{"formula": "adsorbed BH2OC(CH3)(CHC(CH3)(O)) on Ir(111)", "xc": "detailed balance with unit sticking on r²SCAN+rVV10//rev-vdW-DF2", "remark": "the same calculation in rev-vdW-DF2 missed its lab check on binding energies; some starts fell apart, so it may be short-lived", "log10 of the desorption rate constant in s⁻¹ (200 °C)": -10.5, "log10 of the desorption rate constant in s⁻¹ (300 °C)": -5.4, "log10 of the desorption rate constant in s⁻¹ (400 °C)": -1.9}